Simulation summary

According to DFT-HSE06, a (110)-oriented surface of tetragonal Nb5Mo4Cu in P4/mmm (9.1 Å film) has a calculated band gap of 0.00 eV.